Within r²SCAN+rVV10, RbGa$_{2}$Bi$_{2}$ (I4/mmm) is found to have a N(E$_{F}$) including spin-orbit coupling of 0.17 per eV per atom.
Within DFT-r2SCAN, Ba$_{2}$AlSn$_{2}$ (C2/m) is found to have an absorptive part ε$_{2}$ of the interband dielectric function averaged from 800 to 2500 nm of 13.
ThIr2Si2 (P4/nmm) was studied in DFT-r2SCAN, where its Bader volume averaged over Th sites equals 20.1 Å³, its Bader volume averaged over Ir sites equals 22.2 Å³ and its Bader volume averaged over Si sites equals 11.1 Å³.
Within DFT-r2SCAN, Ni$_{6}$Sn$_{2}$B (Fm$\bar{3}$m) is found to have a calculated energy gap of 0.00 eV.
Within DFT-r2SCAN, Zr2Cu3Zn4 (Fmmm) is found to have an absolute value of the nuclear quadrupole coupling constant of zinc of 10.9 MHz and a highest-frequency Zn NQR line of 3.03 MHz.
C28H24N2S2 (P-1) was studied in r²SCAN+rVV10 shifted to the HSE06 gap, where its refractive index n for 589 nm light polarised at 53° to the c axis equals 1.70, its 589 nm refractive index along an indicatrix axis inclined at 37° to b equals 2.10 and its RI at 589 nm (vibration direction 33° from a) equals 2.37.
Within DFT-r2SCAN, Y$_{3}$Rh$_{5}$B$_{2}$ (P4/mbm) is found to have an average partial charge on yttrium by Bader partitioning of 1.65 e, an average partial charge on rhodium by Bader partitioning of -0.93 e and an average partial charge on boron by Bader partitioning of -0.15 e.
Within r²SCAN+rVV10, C$_{16}$H$_{12}$Mn$_{3}$N$_{2}$O$_{16}$ (P$\bar{1}$) is found to have a net magnetization of 0.00 μB/atom.
RbTaCl$_{6}$ (C2/c) was studied in r²SCAN+rVV10, where its first-neighbor distance r(Ta–Cl) equals 2.35 Å and its first-neighbor distance r(Rb–Cl) equals 3.49 Å.
Within DFT-r2SCAN, Pt$_{2}$CuGe (Cmcm) is found to have a bulk resistivity times mean free path along the axis where the product is largest of 14.1 ×10⁻¹⁶ Ω m².
Within DFT-r2SCAN, Zr$_{2}$Ru$_{3}$In (P4/mmm) is found to have an electric field gradient V$_{zz}$ at Zr of 1.25 ×10²¹ V/m², an EFG asymmetry (Zr) of 0.00, an absolute value of the nuclear quadrupole coupling constant of zirconium of 5.33 MHz, a highest-frequency Zr NQR line of 1.60 MHz, an electric field gradient V$_{zz}$ at In of -5.46 ×10²¹ V/m² and an EFG asymmetry (In) of 0.00.
θ-Cr$_{7}$Al$_{45}$ was studied in DFT-r2SCAN, where its first-neighbor distance r(Cr–Al) equals 2.45 Å and its shortest Al–Al bond length equals 2.55 Å.
Cs$_{2}$TlSb (P2$_{1}$/m) was studied in r²SCAN+rVV10, where its hole mass 12° off [10$\bar{1}$] equals 1.0 mₑ, its hole effective mass along b equals 1.3 mₑ and its hole mass 9° off [101] equals 1.9 mₑ.
Cs$_{2}$TlSbO$_{4}$ (I$\bar{4}$) was studied in r²SCAN + SOC, where its spin-splitting energy ΔE (VB) equals 0.00 meV and its SOC-induced conduction-band spin splitting equals 270 meV.
Hf2IrZn (P4/mmm) was studied in DFT-r2SCAN, where its first-neighbor distance r(Hf–Ir) equals 2.82 Å and its first-neighbor distance r(Hf–Zn) equals 2.85 Å.
Within DFT-r2SCAN, Ti$_{4}$Pt$_{5}$Zn (P4/mmm) is found to have a B$_{0}$ of 207 GPa.
PbMgTeO$_{6}$ (P$\bar{3}$1c) was studied in DFT-r2SCAN, where its n(Pb 6s) per atom summed over filled states equals 0.9, its occupied Pb 6s band center relative to the valence band maximum equals -7.17 eV, its n(Pb 6p) per atom summed over filled states equals 0.9, its occupied Pb 6p band center relative to the valence band maximum equals -3.90 eV, its n(Te 5s) per atom summed over filled states equals 0.7 and its occupied Te 5s band center relative to the valence band maximum equals -9.27 eV.
Within DFT-r2SCAN, La2Au4ZnGe3 (P-4m2) is found to have a PDOS(E$_{F}$) of lanthanum 5d orbitals per eV per atom of La of 0.66, a PDOS(E$_{F}$) of lanthanum 4f orbitals per eV per atom of La of 0.11, a PDOS(E$_{F}$) of gold 5d orbitals per eV per atom of Au of 0.094, a PDOS(E$_{F}$) of zinc 3d orbitals per eV per atom of Zn of 0.007, a PDOS(E$_{F}$) of germanium 4s orbitals per eV per atom of Ge of 0.034 and a PDOS(E$_{F}$) of germanium 4p orbitals per eV per atom of Ge of 0.31.
TaNb$_{6}$V (Cmmm) was studied in DFT-r2SCAN, where its max. atomic-sphere spin moment m$_{s}$ equals 1.63 μ_B.
Na$_{2}$VCl$_{5}$ (C2/m) was studied in r²SCAN+U+rVV10, where its hole effective mass along b equals 40 mₑ.
Ca2Pd3CuSi4 (P-4m2) was studied in DFT-r2SCAN, where its intraband plasma frequency equals 5.47 eV, its v$_{F}$,rms equals 7.02 ×10⁵ m/s, its ρ$_{0}$ × λ equals 12.0 ×10⁻¹⁶ Ω m², its lowest Drude plasma frequency equals 4.45 eV, its ω$_{p}$,max equals 5.92 eV and its ρλ along the most favorable axis equals 9.85 ×10⁻¹⁶ Ω m².
Within DFT-r2SCAN, Pd$_{4}$BiAs$_{2}$ (P4$_{2}$/mnm) is found to have a width of the hyperbolic frequency range of 0.00 eV and an absorptive part ε$_{2}$ of the interband dielectric function averaged from 800 to 2500 nm of 51.
Within DFT-r2SCAN, Zr$_{2}$FeCo (Fm$\bar{3}$m) is found to have a magnetisation μ$_{0M}$ of 0.23 T and a spin polarization P at the Fermi energy of 37 %.
Within r²SCAN+rVV10, BaAu$_{2}$AsSe$_{4}$ (I222) is found to have a C$_{11}$ of 57.4 GPa, a C$_{12}$ of 30.5 GPa, a C$_{13}$ of 21.1 GPa, a C$_{22}$ of 38.3 GPa, a C$_{23}$ of 27.1 GPa and a C$_{33}$ of 45.2 GPa.